First-principles data

crystal & space group & system & theory & remark & V$_{rel}$ (q = 0) [Å3] & slope of the defect formation energy versus biaxial strain in the (001) plane (tensile positive) for charge state 0 [meV/%] & minimum ∂E$_{form}$/∂ε over orientations, uniaxial tension along [110] with lateral relaxation, charge state 0 [meV/%] & dE_f/dε for uniaxial stress ∥ [110] (ε > 0 in tension, q = 0, max. over orientations) [meV/%] \\
\hline
BN & F-43m & C on B's site next to C on N's site, in its lowest form at each charge & DD-r2SCAN & not checked against measurements & 0.2 & -9 & -5 & -3 \\